{"compound": "monoclinic zirconium dioxide", "space_group": "P2_1/c", "system": "arsenic at the zirconium position (As_Zr), charge -2, spin 1/2, about C1 symmetry, nucleus: O with 3 Zr at 2.06 to 2.16 Å, 2.97 Å from the atom with the most spin", "method": "DD-PBE0 on HSE06 geometries", "remark": "this charge is never the stable one", "isotropic part of the ¹⁷O hyperfine tensor [MHz]": -12.4, "electron–nuclear dipolar coupling constant T for ¹⁷O (A∥ = A_iso + 2T) [MHz]": -1.77, "¹⁷O quadrupole coupling constant [MHz]": 0.87, "Voronoi spin population of the atom [electrons]": 0.020}
{"compound": "monoclinic HfO2", "space_group": "P21/c", "system": "Sn on Hf's site next to a vacancy of O, charge +1, spin 1/2, on the O site with 3 Hf at a mean 2.08 Å, about C1 symmetry, nucleus: O with 4 Hf at 2.10 to 2.34 Å, 4.15 Å from the atom with the most spin", "method": "DD-PBE0 on HSE06 geometries", "remark": "this charge is never the stable one", "isotropic part of the ¹⁷O hyperfine tensor [MHz]": -7.91, "electron–nuclear dipolar coupling constant T for ¹⁷O (A∥ = A_iso + 2T) [MHz]": -2.23, "¹⁷O quadrupole coupling constant [MHz]": -1.13, "Voronoi spin population of the atom [electrons]": 0.029}
{"compound": "InGaZnO4 (IGZO)", "space_group": "P2/m", "system": "vacancy–hafnium complex (v_Ga–Hf_In), Ga and Zn ordered in rows, charge -1, spin 1/2, on the In site with 6 O at a mean 2.19 Å, about C1 symmetry, nucleus: O with 2 Zn at 1.96 Å and 1 Ga at 2.17 Å, with the most spin", "method": "DD-PBE0 on HSE06 geometries", "isotropic part of the ¹⁷O hyperfine tensor [MHz]": -51.0, "electron–nuclear dipolar coupling constant T for ¹⁷O (A∥ = A_iso + 2T) [MHz]": -129, "¹⁷O quadrupole coupling constant [MHz]": -14.5, "Voronoi spin population of the atom [electrons]": 0.885}
{"compound": "diamond (carbon)", "system": "vacancy–oxygen complex (v_C–O_C), charge -2, spin 1, about Cs symmetry, nucleus: O with 2 C at 1.40 Å, part of the defect, 2.39 Å from the atom with the most spin", "method": "PBEsol on HSE06 geometries", "isotropic part of the ¹⁷O hyperfine tensor [MHz]": -10.6, "electron–nuclear dipolar coupling constant T for ¹⁷O (A∥ = A_iso + 2T) [MHz]": -0.38, "¹⁷O quadrupole coupling constant [MHz]": -12.5, "Voronoi spin population of the atom [electrons]": 0.023}
{"compound": "low quartz (silicon dioxide)", "system": "nitrogen–carbon complex (N_O–C_Si), charge 0, spin 1/2, about C1 symmetry, nucleus: O with 1 C at 1.39 Å and 1 Si at 1.64 Å, 2.29 Å from the atom with the most spin", "method": "HSE", "isotropic part of the ¹⁷O hyperfine tensor [MHz]": -2.71, "electron–nuclear dipolar coupling constant T for ¹⁷O (A∥ = A_iso + 2T) [MHz]": -6.54, "¹⁷O quadrupole coupling constant [MHz]": -10.3, "asymmetry parameter of the electric-field-gradient (EFG) tensor": 0.20, "Voronoi spin population of the atom [electrons]": 0.032, "site-projected net spin of s character (PAW sphere) [electrons]": 0.001}
{"compound": "c-indium(III) oxide", "system": "copper at the indium position (Cu_In), charge +1, spin 3/2, on the In site with 6 O at a mean 2.18 Å, about C1 symmetry, nucleus: O with 1 Cu at 2.07 Å and 3 In at 2.18 to 2.26 Å, 2.07 Å from the atom with the most spin", "method": "PBEsol on HSE06 geometries", "remark": "the ground state is unsure; not a gapped ground state in this method", "isotropic part of the ¹⁷O hyperfine tensor [MHz]": -13.3, "electron–nuclear dipolar coupling constant T for ¹⁷O (A∥ = A_iso + 2T) [MHz]": -7.47, "¹⁷O quadrupole coupling constant [MHz]": 3.32, "Voronoi spin population of the atom [electrons]": 0.230}
{"compound": "4H-silicon carbide", "system": "oxygen–carbon complex (O_i–C_i), 4H polytype, charge +1, spin 1/2, about Cs symmetry, nucleus: O with 1 C at 1.46 Å and 2 Si at 1.67 to 1.74 Å, part of the defect, 2.18 Å from the atom with the most spin", "method": "DD-PBE0 on HSE06 geometries", "isotropic part of the ¹⁷O hyperfine tensor [MHz]": 2.21, "electron–nuclear dipolar coupling constant T for ¹⁷O (A∥ = A_iso + 2T) [MHz]": -0.35, "¹⁷O quadrupole coupling constant [MHz]": 7.19, "Voronoi spin population of the atom [electrons]": 0.005}
{"compound": "Si2N2O (disilicon dinitride oxide)", "space_group": "Cmc2_1", "system": "vacancy–boron complex (v_O–B_Si), charge 0, spin 1/2, about C1 symmetry, nucleus: O with 2 Si at 1.62 Å, 3.71 Å from the atom with the most spin", "method": "HSE", "isotropic part of the ¹⁷O hyperfine tensor [MHz]": -4.50, "electron–nuclear dipolar coupling constant T for ¹⁷O (A∥ = A_iso + 2T) [MHz]": -0.37, "¹⁷O quadrupole coupling constant [MHz]": -5.34, "asymmetry parameter of the electric-field-gradient (EFG) tensor": 0.07, "Voronoi spin population of the atom [electrons]": 0.003, "p-orbital spin population in the atom's PAW sphere [electrons]": 0.001}
{"compound": "rutile (titania)", "system": "hydrogen–hydrogen complex (H_i–H_i), charge 0, spin 1, about C1 symmetry, nucleus: O with 3 Ti at 1.89 to 2.04 Å and 1 H at 2.02 Å, 5.73 Å from the atom with the most spin", "method": "PBEsol on HSE06 geometries", "isotropic part of the ¹⁷O hyperfine tensor [MHz]": 1.84, "electron–nuclear dipolar coupling constant T for ¹⁷O (A∥ = A_iso + 2T) [MHz]": -0.90, "¹⁷O quadrupole coupling constant [MHz]": -1.12, "Voronoi spin population of the atom [electrons]": 0.011}
{"compound": "θ-Al2O3", "space_group": "C2/m", "system": "vacancy of Al, charge +1, spin 1, on the Al site with 4 O at a mean 1.77 Å, about C1 symmetry, nucleus: O with 1 O at 1.32 Å and 1 Al at 1.90 Å, 5.46 Å from the atom with the most spin", "method": "r²SCAN on HSE06 geometries", "remark": "the state is in doubt; in a test radical the isotropic part was over 25% off the all-electron value", "isotropic part of the ¹⁷O hyperfine tensor [MHz]": -25.7, "electron–nuclear dipolar coupling constant T for ¹⁷O (A∥ = A_iso + 2T) [MHz]": -31.3}
{"compound": "wurtzite zinc(II) oxide", "space_group": "P6_3mc", "system": "vacancy–tin complex (v_Zn–Sn_Zn), charge +1, spin 1/2, about C1 symmetry, nucleus: O with 4 Zn at 1.96 to 1.99 Å, 3.0 Å from the atom with the most spin", "method": "PBEsol on HSE06 geometries", "isotropic part of the ¹⁷O hyperfine tensor [MHz]": -1.72, "electron–nuclear dipolar coupling constant T for ¹⁷O (A∥ = A_iso + 2T) [MHz]": -7.29, "¹⁷O quadrupole coupling constant [MHz]": -0.69, "Voronoi spin population of the atom [electrons]": 0.043}
{"compound": "tetragonal rutile stannic oxide", "system": "vacancy–vacancy complex (v_Sn–v_O), charge -1, spin 1/2, about C1 symmetry, nucleus: O with 2 Sn at 2.07 to 2.09 Å, with the most spin", "method": "r²SCAN on HSE06 geometries", "remark": "in a test radical the isotropic part was over 25% off the all-electron value", "isotropic part of the ¹⁷O hyperfine tensor [MHz]": -101, "electron–nuclear dipolar coupling constant T for ¹⁷O (A∥ = A_iso + 2T) [MHz]": -126}
{"compound": "alpha-quartz germania", "space_group": "P3_121", "system": "nitrogen at the oxygen position (N_O), charge +1, spin 1, about C1 symmetry, nucleus: O with 2 Ge at 1.73 to 1.76 Å, 2.65 Å from the atom with the most spin", "method": "PBEsol on HSE06 geometries", "remark": "a lower, rearranged state exists", "isotropic part of the ¹⁷O hyperfine tensor [MHz]": -9.73, "electron–nuclear dipolar coupling constant T for ¹⁷O (A∥ = A_iso + 2T) [MHz]": -4.52, "¹⁷O quadrupole coupling constant [MHz]": -6.99, "Voronoi spin population of the atom [electrons]": 0.060}
{"compound": "B1 magnesia", "system": "vacancy–vacancy complex (v_O–v_O), charge +1, spin 1/2, about D2h symmetry, nucleus: O with 6 Mg at 2.09 to 2.12 Å, 3.7 Å from the atom with the most spin, mean of 4 alike", "method": "DD-PBE0 on HSE06 geometries", "isotropic part of the ¹⁷O hyperfine tensor [MHz]": 8.99, "electron–nuclear dipolar coupling constant T for ¹⁷O (A∥ = A_iso + 2T) [MHz]": -1.90, "¹⁷O quadrupole coupling constant [MHz]": 0.14, "Voronoi spin population of the atom [electrons]": 0.002}